Calculated properties

When polar orthorhombic (Pca21) HfO₂ with Gd on 6.25% of the cation sites and compensating vacancies on 1.56% of the O sites ((001) film, equibiaxial strain 0%, one SQS realization, cell contents Hf₃₀Gd₂O₆₃) is calculated with r²SCAN+rVV10, the mean Born effective charge of Gd is 4.02 e, the mean Born effective charge of Hf is 5.17 e and the mean Born effective charge of O is -2.59 e.